DFT results

molybdenum (#229) (under uniaxial tension along [110], all other stress components relaxed) was studied in RPBE, where its true tensile stress at 1% strain equals 2.71 GPa, its true tensile stress at 2.5% strain equals 6.69 GPa, its true tensile stress at 5% strain equals 12.9 GPa, its true tensile stress at 7.5% strain equals 18.4 GPa, its true tensile stress at 10% strain equals 22.8 GPa and its true tensile stress at 12.5% strain equals 26.4 GPa.
Within PBE0-D3(BJ)/SMD//B3LYP-D4, the SiON wet-etch step in which H₃PO₄ cleaves the Si-O bond of the model cluster Si(NH₂)₂(OH)-OSiH₃ in water (3 added explicit waters, c(etchant) = 1 mol/L, along the associative path) (remark: this method missed its lab check; in ωB97M-V/SMD it lies below a neighboring minimum, so is no barrier from that side) is found to have a Gibbs free energy change at 25 °C from the separated reactants to transition state 4 (in which 2 H transfers occur) of -12.6 kJ mol⁻¹.
P_B in zinc-blende boron nitride (uncharged) was studied in HSE06 (partly with r2SCAN force constants) + T-matrix and Boltzmann transport (remark: the same calculation in r2SCAN missed its lab check; from a small supercell, whose images affect the defect strongly), where its lattice contribution to the thermal conductivity at 300 K with 1 × 10¹⁷ defects per cm³ equals 903 W/(m·K), its phonon heat conductivity for 1 × 10¹⁸ defects per cubic centimetre at 300 K equals 884 W/(m·K), its κL at 300 K with 1 × 10¹⁹ defects/cm³ equals 747 W/(m·K), its κL at 300 K with 1 × 10²⁰ defects/cm³ equals 406 W/(m·K) and its lattice thermal conductivity at 300 K for a defect concentration of 1 × 10²¹ cm⁻³ equals 164 W/(m·K).
CH/Al₃Ta(110) (Al-terminated) was studied in optB88-vdW//rev-vdW-DF2 (remark: the same calculation in rev-vdW-DF2 missed its lab check), where its formation energy relative to CH₄(g) and H₂(g) equals 1.36 eV.
A Zn atom (bonded to 4 O; 3.36 Å from the defect) at an O vacancy holding one H (charge -1; as H on metal; the missing O was bonded to 1 In, 1 Ga and 1 Zn; nearest metals Zn at 1.5 Å, Ga at 1.9 Å, In at 2.2 Å, Zn at 2.7 Å and In at 3.1 Å) in reduced-density amorphous InGaZnO₄ (ρ = 5.24 g cm⁻³) was studied in r2SCAN (remark: not checked against measurements; a learned potential made the glass; metals trap two of the electrons, and in HSE06 such forms are almost never as stable as charge +1; without the cell's charged background, about 0.2 eV higher per unit of positive charge; with the core hole its sign may differ), where its initial-state zinc 1s core-electron binding energy minus its mean value in the film without defects equals 0.03 eV and its initial-state Zn 1s core-level binding energy shift relative to the same atom in the defect-free structure equals -0.07 eV.
Within r2SCAN ΔSCF, an N atom (bonded to 5 Ti at 2.06 to 2.15 Å; 2.4 Å from the defect's centre; in the electrode's outer plane against the amorphous HfO2) at Al on Hf's site (2.4 Å into the amorphous HfO2 from the electrode's outer plane) in a stack of a-HfO₂/a-SiO₂ MIM structure (TiN(001) electrodes, added O dose of 1.7 × 10¹⁴ atoms/cm²) (remark: atoms' shifts narrowly missed their lab check; one small model of the interface; includes a wider rearrangement of the stack) is found to have a N 1s core-electron binding energy (CEBE) from the Fermi level, with one-line calibration to experiment of 396.73 eV and a N 1s XPS peak shift on the binding-energy scale, measured from the mean position inside the defect-free electrode of -0.45 eV.
dissociative electron attachment to gas-phase (LiF)2 yielding LiF⁻ and LiF was studied in PBE0-D3(BJ)//ωB97X-D3(BJ) (remark: not checked against measurements), where its thermochemical reaction threshold ΔE(0 K) equals 2.11 eV.
Within r2SCAN-D4//PBE0-D3(BJ), the gas-phase reaction CoF2 + H2 → CoHF + HF (remark: not checked against measurements; the saddle lies below the separated products; the program warned about an electronic state; oxidative addition wasn't searched) is found to have a single-step enthalpy barrier at 298 K from separated reactants of 87.3 kJ mol⁻¹.
Within ωB97M-V//r2SCAN+rVV10, the reaction Zr* + 4 F* + 4 HCl(g) → Zr vacancy + ZrCl4(g) + 4 HF(g) at a top Zr atom (originally bonded to 6 F) on β-phase ZrF₄(100) (1.54 nm^2 surface supercell) (remark: r2SCAN+rVV10 missed its lab check on which materials etch) is found to have an overall reaction energy per removed atom of 4.37 eV.
Within scalar-relativistic r2SCAN, an isolated pair of neutral W and Pt atoms (lowest electronic state found, positive if the Pt end is positive) is found to have a dipole moment function μ(R) at R = 0.45 Å of -1.35 D, a dipole moment function μ(R) at R = 0.5 Å of -2.25 D, a dipole moment function μ(R) at R = 0.6 Å of -2.76 D, a dipole moment function μ(R) at R = 0.7 Å of -0.09 D, a dipole moment function μ(R) at R = 0.8 Å of -2.08 D and a dipole moment function μ(R) at R = 0.9 Å of -1.66 D.
the gas-phase dissociation Cu(OiPr) → Cu + OiPr was studied in r2SCAN-D4//ωB97X-D3(BJ) (remark: not checked against measurements), where its bond dissociation energy (BDE) at 0 K equals 2.64 eV.
The reaction Mo(NtBu)2(NMe2)2 → Mo(NtBu)2(NMe2)* + NMe2* (Mo(NtBu)2(NMe2)2 = bis(tert-butylimido)bis(dimethylamido)molybdenum) at a full inhibitor layer of pyridine (bound by pyridine → C5H4N* + ½ H2; 4.7 per nm²), less one molecule per cell, on W(110) (clean surface) (simulation cell cross-section 1.48 nm²) was studied in optB88-vdW//r2SCAN+rVV10 (remark: not checked against measurements; from a constrained structure, not a true saddle), where its TS energy relative to separated reactants equals 1.90 eV, its activation barrier from the adsorbed state equals 3.14 eV and its shift of the transition-state energy by the inhibitor, inhibited less uninhibited surface, each at its best site equals 6.69 eV.
an O3≡Si• dangling bond near the SiO₂/Si₀.₇₅Ge₀.₂₅(001) interface, with the Si₀.₇₅Ge₀.₂₅ pseudomorphically strained to Si (3.6 Å into the amorphous SiO2 from interface 2, total charge 0, reaction: Si-H + H2O → Si-OH + H2) was studied in HSE06 (remark: one path at one site in one model; an end point may not be fully relaxed; the path dips below its start; not checked against measurements), where its energy of the initial state with respect to a lone neutral passivated site and a free H₂O molecule equals -0.11 eV.
Within a mean-field microkinetic model on r2SCAN+rVV10//rev-vdW-DF2 (worse than guessing on published processes), thermal ALD of Ir on Ir(111) using sequential pulses of Ir(C₂H₄)₂(acac), HI and H₂ (doses: 10 Pa for 2 s then 100 Pa for 10 s then 100 Pa for 10 s, with 5 s purges, acac: acetylacetonate) (remark: this model missed its lab check; the model has no sink for the precursor's carbon, so any that stays limits growth) is found to have a lower limit of the ALD temperature window (scanned from 50 to 400 °C) of 175 °C.
TiO₂ in the rutile structure with Y on 2 of the Ti sites and 1 O site left vacant in 8 formula units (lowest-energy configuration found, (110) film epitaxially strained to IrO₂, space group P1, axes of the ideal rutile cell with a ≤ b) was studied in LDA (remark: not checked against measurements; the rutile cell is partly reconstructed; functionals disagree on how polar it is; for one orientation of the dopants; the cell is polar, so this may be a frozen ferroelectric's response; undoped rutile TiO2 comes out much too soft; includes local shifts around the defects), where its ionic polarization P_ion (nominal charges) equals 13.4 μC/cm2.
Within HSE06 ΔSCF on r2SCAN geometries, the (Hᵢ–Mg_Hf) defect complex in ordered Hf₀.₅Zr₀.₅O₂ (#7) (polar orthorhombic phase, Hf and Zr in alternate (001) planes, charge -1, atom: Mg with 7 O at 2.06 to 2.43 Å, part of the defect) (remark: such values missed their lab check, which had only other elements; the frozen core may make Mg's shifts 10 to 20% too large) is found to have a Mg 2p BE shift referenced to the magnesium-on-hafnium defect with charge -2 of 0.21 eV.
an O vacancy at the 180° domain wall on (010) in polar orthorhombic (Pca2₁) HfO₂ (same tetragonal distortion in both domains, no polar-layer offset, q = +2, defect at nonpolar parent coordinates (0.25, 0.75, 0.25), 3-coordinate O site, 53 Å² of DW per defect) was studied in HSE06 on r2SCAN+rVV10 geometries (remark: not checked against measurements; the wall slides freely from some places; the wall is held partway through a step, so it depends on the defects' spacing; uncorrected for its images' field, which can attract the wall), where its defect–domain-wall binding energy (positive = attractive) equals 0.516 eV.
Within ωB97M-V//ωB97X-D3(BJ), the abstraction Zn(CH₃)₂(g) + CH₃(g) → Zn(CH₂)(CH₃)(g) + CH₄(g) (remark: this method missed its lab check on activation energies) is found to have an activation enthalpy at 298 K relative to the separated reactants on the doublet surface of 52.2 kJ mol⁻¹.
Within r2SCAN+rVV10, the reaction Si-CH3 + CH3OH → Si-OCH3 + CH4 of one molecule with one Si-CH3 bond in organosilicate glass (SiCOH) with two methyl groups to three Si (modelled as Si27C18O45H54) (at one 1.83 Å bond picked as typical, with the attacked Si bonded to 3 O and 1 C, and the leaving C to 3 H and 1 Si at angles of 108°, 111° and 113° to the bond) (remark: this method missed its lab check on reaction energies; the glass is a bond-switching model) is found to have an energy change on reaction (starting from the free gas and the empty glass, by-product lost to the gas phase, negative if energetically favoured) of -1.25 eV.
The (Hᵢ–B_Si) defect complex in quartz (silica) (#154) (charge -1, spin 1/2, about C1 symmetry, nucleus: O with 2 Si at 1.60 to 1.61 Å, 2.38 Å from the atom with the most spin) was studied in r2SCAN on HSE06 geometries (remark: this charge is never the stable one; in a test radical the isotropic part was over 25% off the all-electron value), where its ¹⁷O isotropic hyperfine coupling constant equals -28.2 MHz and its ¹⁷O axial hyperfine parameter b with A∥ = a + 2b equals -3.93 MHz.
Pᵢ in zinc-blende indium phosphide (charge-state-specific ground-state geometry) was studied in HSE06, where its thermodynamic transition level ε(0/-1) relative to the valence band maximum at a hydrostatic volumetric strain of -1.5% equals 1.280 eV, its defect level E(0/-1) − Ev in the most stable orientation, uniaxially stressed along [110] to -1% strain equals 1.242 eV and its defect level E(0/-1) − Ev in the most stable orientation, uniaxially stressed along [110] to +1% strain equals 1.254 eV.
Within LAK, SrTl (#221) (r2SCAN-relaxed structure) is found to have a ρ₀λ product (constant mean free path approximation) of 13.6 ×10⁻¹⁶ Ω m².
Within r2SCAN, dissolved Sn in CoSi2 (Fm-3m) (rich limits set by the pure elements or spontaneous vacancies, ignoring other compounds) (remark: not checked against measurements) is found to have a Co-rich equilibrium activation enthalpy of interstitial diffusion, with its most stable site as the zero of energy of 4.89 eV and a Si-rich equilibrium activation enthalpy of interstitial diffusion, with its most stable site as the zero of energy of 4.28 eV.
the gas-phase dissociative ionization e⁻ + InCl3(NHMe2) → InCl2(NHMe2)⁺ + Cl + 2 e⁻ was studied in ωB97M-V//ωB97X-D3(BJ) (remark: not checked against measurements), where its thermochemical reaction threshold ΔE(0 K) equals 10.85 eV.
Within HISS, self-trapped holes (a peroxide at charge +2) in amorphous In-Ga-Zn oxide (In:Ga:Zn = 1:4:1) (on atoms within a few Å of an O site at the top of the valence band, originally bonded to Ga at 1.82 Å, Zn at 2.00 Å, In at 2.12 Å, Fermi level at the conduction band minimum, against the perfect film) (remark: a learned potential made the glass; not checked against measurements, and a related check on crystals missed; one site in one model) is found to have a charged-state formation energy (q = +2) of 5.69 eV.
Within CCSD(T)//ωB97X-D3(BJ), gaseous Mn(OH) (name: hydroxomanganese) (remark: not checked against measurements) is found to have a vertical ionization energy of 7.65 eV, an adiabatic IP of 7.53 eV, a VEA of 0.92 eV, an adiabatic electron affinity (AEA) of 1.00 eV and a vertical detachment energy (VDE) of the anion of 1.08 eV.
Mg_Sr in cubic perovskite strontium titanate was studied in DD-RSH-CAM (remark: the carriers may be the host's own; a charge may not be stable), where its most positive stable charge equals 2 e.
Within optB88-vdW//r2SCAN+rVV10, RuO4 adsorbed on a full inhibitor layer of acetic acid (bound by AcOH → C2H3O2* + ½ H2; 7.6 per nm²), less one molecule per cell, on Ru(0001) (clean surface) (simulation cell cross-section 1.57 nm²) (remark: not checked against measurements; its electronic state is in doubt) is found to have an adsorption energy of the intact molecule, negative when bound of -3.59 eV.
the gas-phase reaction NbO(NMe2)3 → NbO(NMe2)2 + NMe2 was studied in r2SCAN-D4//PBE0-D3(BJ) (remark: not checked against measurements), where its enthalpy of bond dissociation at 298 K equals 327.9 kJ mol⁻¹.
Within r2SCAN, S substituting for Sc at the coincidence interface of Al3Sc(111) with Si-terminated 3C-SiC(111) (1 solute per 1.16 nm², 4:13 surface unit cell match, twist angle 13.9°, SiC strain 4.1% and 4.1%) (remark: not checked against measurements; an idealized interface, with no sites tried inside the SiC) is found to have a solute binding energy at the most stable site relative to a substitutional site in bulk Al₃Sc, negative if bound of -2.36 eV.
Within rev-vdW-DF2, surface decomposition of TiF₄* to TiF₃* + F* on the Si termination of TiSi₂(111) in the C54 phase (remark: this method puts whole depositions too far uphill) is found to have a reaction energy relative to isolated adsorbed species, without coadsorbate interactions of -0.17 eV.
The reaction Si-H* + SiH2Cl2 → Si-Cl* + SiH3Cl on Si₀.₅Ge₀.₅(100)-(2×1):H (1 H per dimer atom) (simulation cell cross-section 1.22 nm²) was studied in HSE06-D3(BJ)//r2SCAN+rVV10 (remark: r2SCAN+rVV10 missed its lab check on barriers; one random arrangement of the alloy), where its activation barrier from the adsorbed state equals 1.43 eV and its TS energy relative to separated reactants equals 0.98 eV.